crystal & space group & case & method & BSE absorption cross-section at the first P K-edge peak [Mb] \\
\hline
cubic SiPF$_7$ & P2$_1$3 & element: P & the Bethe-Salpeter equation for an X-ray absorption spectrum (on r2SCAN's bands) & 1.25 \\
PF3 & R3m & - & the Bethe-Salpeter equation for an X-ray absorption spectrum (on r2SCAN's bands) & 1.27 \\